[DFT (r2SCAN)] low-density amorphous InGaZnO4 (5.53 g/cm³), In atom (with a share of the trapped electrons; neighbours O at 2.04, 2.10, 2.29 and 2.37 Å; nearest metal Ga at 2.59 Å; 1.54 Å from the defect) at an O vacancy (charge 0; the missing O was bonded to 3 In and 1 Ga; nearest metals In at 1.5 Å, Ga at 1.8 Å, In at 2.6 Å, In at 2.7 Å and Ga at 3.2 Å) (remark: a learned potential made the glass; includes a lasting rearrangement of the glass): gain of s electrons in the atom's sphere (relative to the same atom without the defect) = 0.10
[LDA + Landauer transport] Mo(110)/Mo2O5/Mo(110) heterostructure with bcc Mo and a melt-and-quench Mo2O5 layer of about 7 Å, 3 small samples computed, value for the lowest in energy, bottom layer written first and top layer last, close-packed atomic rows parallel (remark: the same calculation in r2SCAN missed its lab check on sharp joins of pure metals; a learned potential made the glass; the film has reacted with the leads; its magnetic state is unsure): specific resistance = 4.99 fΩ m², mean electron reflection probability = 85.8 %, Landauer conductance per area = 0.1718 ×10¹⁵ S/m²
[RPBE//rev-vdW-DF2] cyclo[CCCH2CHCHCCH2CH]* + * → cyclo[CCCH2CHCHCCHCH]* + H* over Rh(111): activation barrier from the adsorbed reactant = 0.64 eV
[transition-state theory on HSE06-D3(BJ)//r²SCAN+rVV10] H-passivated Si(100)-2×1 with each dimer atom bonded to one H, reaction MoCl5 → MoCl5* (in which the surface's Si-Si bond parts), 1.18 nm² surface unit cell, gas-phase pressure of 10 Pa (remark: r2SCAN+rVV10 missed its lab check on sticking probabilities; a spin crossing wasn't calculated; a structure isn't fully relaxed; other bonds change too; the product can fall back, so it assumes a further step that takes 1 s; with estimated vibrations): log10 of the net rate per site in s⁻¹, ignoring competing reactions (150 °C) = -3.8, log10 of the net rate per site in s⁻¹, ignoring competing reactions (250 °C) = -5.7, log10 of the net rate per site in s⁻¹, ignoring competing reactions (350 °C) = -6.9, log10 of the net rate per site in s⁻¹, ignoring competing reactions (450 °C) = -7.8
[DFT (r2SCAN)] P21/c monoclinic phase of Hf0.5Zr0.5O2 with Mg dopants at 6.25% of cation sites and charge-neutralizing O vacancies at 3.12% of sites, zero pressure, one Hf15Zr15Mg2O62 SQS (remark: not checked against measurements): mean optical permittivity = 4.56
[DFT (r2SCAN)] amorphous InGaZnO_x (In/Ga/Zn molar ratio 3/1/1), O atom (bonded to 2 In, 1 Ga and 1 Zn; 4.00 Å from the defect) at interstitial H (charge +1; as a hydroxyl; nearest metals In at 2.5 Å, Zn at 2.6 Å, In at 2.8 Å, In at 2.8 Å and Zn at 2.8 Å) (remark: not checked against measurements; a learned potential made the glass; includes a lasting rearrangement of the glass; without the cell's charged background, about 0.2 eV higher per unit of positive charge; with the core hole its sign may differ): initial-state O 1s binding-energy shift (relative to its element's mean in the defect-free film) = 0.36 eV, initial-state O 1s binding-energy shift (relative to the same atom without the defect) = 0.12 eV
[DFT-PBEsol] Pca2₁ Hf0.5Zr0.5O2 with 6.25% Si on the cation sites, -1% biaxially strained (111) film, disorder represented by a single Hf15Zr15Si2O64 SQS, concerted polarization flip along the tetragonal pathway (remark: not checked against measurements; the tetragonal structure is distorted): switching barrier = 22.7 meV per formula unit, energy of the reversed state relative to the start, with the dopants left in place = 10.9 meV per formula unit, spontaneous polarization (half the charge switched along c) = 43.2 μC/cm²
[LAK] Si-substituted Al site in an a-Al2O3 stack with W(110) electrodes on both sides and 6.2 more O per square nanometre, in the a-Al2O3 dielectric, 3.1 Å from the terminating plane of the electrode at interface 1, first shell of 4 O, density per area 8.8×10¹³ cm⁻² (remark: one site in one model; not checked against measurements): formation energy at the electrode's Fermi level (against Si and fcc Al) = 1.42 eV
[harmonic transition-state theory on optB88-vdW//rev-vdW-DF2] cyclo[CH2CH2CH2CHCH]* + * → cyclo[CH2CH2CHCHCH]* + H* over Ru(0001) (remark: the same calculation in rev-vdW-DF2 missed its lab check on barriers): log10 of the forward rate constant in s⁻¹ (200 °C) = 11.2, log10 of the forward rate constant in s⁻¹ (300 °C) = 11.5, log10 of the forward rate constant in s⁻¹ (400 °C) = 11.7, log10 of the backward rate constant in s⁻¹ (300 °C, per site at unit coverages) = 7.5, log10 of the reaction probability per collision from the gas (300 °C) = 0.0
[ωB97M-V//r²SCAN+rVV10] HCl on trimethylsilylated α-cristobalite SiO2(101) (2.4 OSiMe3 and 2.4 OH per nm²), molecular adsorption, coverage 0.61 nm⁻² (remark: not checked against measurements; distant slab atoms move, so it may depend on the cell's size; one of several forms of this termination): adsorption energy (negative if bound) = -0.45 eV
[transition-state theory on optB88-vdW//r²SCAN+rVV10] amorphous HfO2 surface with an OH density of 6.7 nm⁻², reaction O-[C4H12NSi]* + HfI4 → O-HfI3* + [C4H12NSi]I at a full inhibitor layer of bis(dimethylamino)dimethylsilane (bound by SiMe2(NMe2)2 + H* → SiC4H12N* + C2H7N; 1.7 per nm²), less one molecule per cell,, 1.19 nm² surface unit cell, gas-phase pressure of 10 Pa (remark: not checked against measurements; one patch of a glass that a learned potential made; with estimated vibrations): log10 of the net rate per site in s⁻¹, ignoring competing reactions (150 °C) = -4.5, log10 of the net rate per site in s⁻¹, ignoring competing reactions (250 °C) = -3.7, log10 of the net rate per site in s⁻¹, ignoring competing reactions (350 °C) = -3.4
[HSE06 on r²SCAN+rVV10 geometries] antipolar orthorhombic (Pbca) HfO2 with Y on 12.5% of the cation sites, Ge on 6.25% of the cation sites and compensating vacancies on 3.12% of the O sites, stress-free, one quasi-random Hf26Y4Ge2O62 cell (remark: not checked against measurements): highest filled level relative to the polar Pca21 phase's (aligned at the anions) = -0.07 eV, lowest empty level relative to the polar Pca21 phase's (aligned at the anions) = -0.12 eV